crystal & case & method & remark & result \\
\hline
isolated slab with 5 metal-atom layers built from bulk P21/c HfO$_2$ in the ($\bar{1}$11) orientation & exchange of one O for 2 F on both faces, 1 per face per 44 Å² cell & r2SCAN+rVV10 & not checked against measurements & out-of-plane distance between metal-ion layers 1 and 2, numbered from each free surface and averaged over the two 3.119 angstrom; out-of-plane distance between metal-ion layers 2 and 3, numbered from each free surface and averaged over the two 3.136 angstrom \\
a free-standing (001) film of 8 cation layers cut from tetragonal (P42/nmc) Hf0.5Zr0.5O2 & indexed on a 3.6 × 3.6 × 5.2 Å cell, Hf and Zr in alternate planes, with 2 × (O replaced by 2 F) on each face per 26 Å² cell & r2SCAN+rVV10 & not checked against measurements; the film left that phase as it relaxed, and what it became depends on the search & out-of-plane distance between metal-ion layers 1 and 2, numbered from each free surface and averaged over the two 2.559 angstrom; out-of-plane distance between metal-ion layers 2 and 3, numbered from each free surface and averaged over the two 2.537 angstrom; out-of-plane distance between metal-ion layers 3 and 4, numbered from each free surface and averaged over the two 2.541 angstrom; out-of-plane distance between metal-ion layers 4 and 5, numbered from each free surface and averaged over the two 2.539 angstrom \\
free-standing (111) slab of polar orthorhombic (Pca21) ZrO$_2$ with 4 cation layers & 1 O²⁻ relocated to the positive face from the negative face for every 92 Å², 1 by 2 surface cell, polar direction parallel to c & r2SCAN+rVV10 & not checked against measurements & interlayer separation Δz between cation planes 1 and 2 (plane 1 at the positive polar surface) 2.947 angstrom; interlayer separation Δz between cation planes 2 and 3 (plane 1 at the positive polar surface) 2.967 angstrom; interlayer separation Δz between cation planes 3 and 4 (plane 1 at the positive polar surface) 2.962 angstrom \\